| compound | theory | d(W-C) for the reacting bond of reactant 1 [Å] | Mayer bond index for the W-C bond that reacts in the first reactant | Hirshfeld partial charge on the W atom of the first reactant [e] | d(H–H) of the reacting bond in the second reactant [Å] | Mayer bond order for the H-H bond of the second reactant that undergoes reaction |
|---|---|---|---|---|---|---|
| gas-phase conversion of WH(CH$_3$)$_5$ to WH$_2$(CH$_3$)$_4$ via protonolysis by H$_2$ with release of CH$_4$ | ωB97X-D3(BJ) | 2.13 | 1.08 | 0.58 | 0.76 | 1.00 |